Compound	Space group	Case	Functional	Result
tetragonal platinum thorium telluride (PtTh4Te4)	P4/mcc	-	DFT (r2SCAN)	E_form -1.20 eV/atom
monoclinic manganese zirconium tungsten nitride (MnZr24W7N48)	Cm	-	DFT (r2SCAN)	mass density 7.02 g/cm^3; cohesive energy (E_coh) 6.71 eV/atom
trigonal ordered Mg0.2Zn0.8Te	P3m1	Be_i	r2SCAN+rVV10	change in cell volume induced by one extra beryllium atom 6.4 Å^3; net spin moment change of the simulation cell after inserting one beryllium atom 0.00 μ_B
cubic MoOsZn4 intermetallic	F-43m	-	DFT (r2SCAN)	shear modulus μ 86 GPa; Young's modulus E 223 GPa